DFT results

We ran r2SCAN + harmonic transition-state theory on a single F atom inserted into amorphous WSi₂ (ensemble average over cells, tunneling effects ignored) (remark: not checked against measurements; a cell of the glass isn't fully settled; a most stable site has a host atom moved to another place, and a lower one may have been missed; an unconverged hop may be higher; for H in metallic glasses such barriers are mostly above the measured ones; a learned potential made the glass; may be off by several orders of magnitude) and found that its diffusion coefficient at 25 °C as log₁₀(D/(m²/s)) is -45.7, its diffusion coefficient at 100 °C as log₁₀(D/(m²/s)) is -37.9 and its diffusion coefficient at 400 °C as log₁₀(D/(m²/s)) is -24.1. We ran HSE06 on a magnesium-for-aluminum substitution in ordered Sc₀.₁₂₅Al₀.₈₇₅N [Cm] (ordered alloy, Wyckoff position 2a, coordinated by 4 N at an average distance of 1.91 Å) (remark: not checked against measurements) and found that its 300 K emission peak width (FWHM) for capture of a CBM electron by the 0 charge state is 0.57 eV. When Zr on Mg's site in MgO [Fm-3m] (charge +2) is calculated with HSE06, the direction-independent on-site spring constant k of zirconium is 28.4 eV/Å². We ran ωB97M-V//ωB97X-D3(BJ) on the breakup of free ZrCl(NH₂)₃⁺ into the NH₂⁺ fragment ion and its neutral partner ZrCl(NH₂)₂ (remark: not checked against measurements) and found that its 0 K dissociation energy is 6.69 eV. When the etch step F2(g) → F (on a further Si) + F (on the site's own Si and its neighbour Ge), with the surface's Si-Ge parted (the first reaction of F2 near the Si-Si back bond of (*Ge)(*GeF)(*Si)SiF) on F-terminated Si₀.₅Ge₀.₅(100)-(2×1) with one F per dimer atom (at a site with one Si that starts bonded to F at 1.59, Si at 2.35, Ge at 2.39 and Ge at 2.47 Å, 1.22 nm² cell) is calculated with HSE06-D3(BJ)//r2SCAN+rVV10 (remark: r2SCAN+rVV10 missed its lab check on barriers; another bond may react more easily; one random arrangement of the alloy; the saddle may be that of another motion), the ΔE‡ relative to the adsorbed reactants is -0.07 eV, the saddle-point energy relative to the separated-reactant asymptote is -0.04 eV, the activation energy of the reverse reaction is 6.43 eV and the ΔE‡_overall (maximum of Ej − Ei with state j after state i) is 0.02 eV. When a C atom (bonded to 3 H and Pt, and to 2 Ru of the surface) of intact adsorbed Pt(MeCp)Me3 on clean RuAl(110) (adsorption density 1.00 nm⁻²) is calculated with PBEsol ΔSCF on r2SCAN+rVV10 geometries (remark: not checked against measurements; partly dissociated, with a bond stretched by over 18%; at best metastable, as a reacted form is lower), the C 1s core-level shift with respect to C bound to 3 H and Pt in gaseous Pt(MeCp)Me3 after adding the adsorbate-free surface's work function is -0.21 eV. When N₂H₄ on Rh(211) is calculated with RPBE//rev-vdW-DF2 (remark: the same calculation in rev-vdW-DF2 missed its lab check), the energy of adsorption (negative = exothermic) is -0.93 eV and the formation energy ΔEf with respect to gaseous NH₃ and H₂ is 1.08 eV. We ran RPBE + transition-state theory with r2SCAN vibrations on the Si vacancy on Si-terminated CuAl2-type Ta2Si(211) (ideal cut) (remark: the same calculation in r2SCAN missed its lab check on pure metals' adatoms; its lowest form is Ta vacancy plus Ta on Si's site; another, rearranged cut of this plane is lower; this ideal face wouldn't be stable in equilibrium) and found that its base-10 logarithm of the defect diffusion coefficient (cm²/s) parallel to [-111] at 300 °C is -21.0, its log10 of the surface mass-transport diffusivity δD (cm³/s) at 100 °C along [-111], stoichiometric crystal is -57.1, its log10 of the surface mass-transport diffusivity δD (cm³/s) at 300 °C along [-111], stoichiometric crystal is -40.3 and its log10 of the surface mass-transport diffusivity δD (cm³/s) at 400 °C along [-111], stoichiometric crystal is -35.6.